Computed values

LaTiBiO6 in P312 by SCAN -> effective mass of electrons 0.62 mₑ
orthorhombic HfTi$_{2}$FeOs$_{2}$Al$_{6}$ in Imm2 by DFT (r2SCAN) (remark: doubtful) -> effective mass of electrons 0.38 mₑ
cubic HfPdPb in F$\bar{4}$3m by DFT (r2SCAN) -> effective mass of electrons 0.51 mₑ
La5AuS8 in I-4 by TASK -> effective mass of electrons 0.74 mₑ
triclinic Al$_{2}$Cl$_{2}$I$_{3}$Br in P1 by rVV10 -> effective mass of electrons 0.84 mₑ
monoclinic Na$_{2}$Pb$_{2}$Se$_{3}$ in C2/m by DFT (r2SCAN) -> effective mass of electrons 0.48 mₑ
MgZrIrIn in F-43m by DFT (r2SCAN) -> effective mass of electrons 1.06 mₑ
rhombohedral Cd$_{4}$Hg$_{3}$S$_{6}$Se in R3m by hybrid DFT (HSE06) -> effective mass of electrons 0.09 mₑ
monoclinic Li$_{2}$YSbSe$_{4}$ in P2/m by DFT (r2SCAN) (remark: doubtful) -> effective mass of electrons 0.34 mₑ
monoclinic ordered MgTe$_{0.25}$S$_{0.75}$ in Cm by SCAN+rVV10 -> effective mass of electrons 0.28 mₑ
orthorhombic Cu$_{2}$MgGeS$_{2}$Te$_{2}$ in Fmm2 by HISS -> effective mass of electrons 0.40 mₑ
rhombohedral Ca$_{3}$Sc$_{4}$O$_{9}$ in R3 by DFT-PBEsol -> effective mass of electrons 2.11 mₑ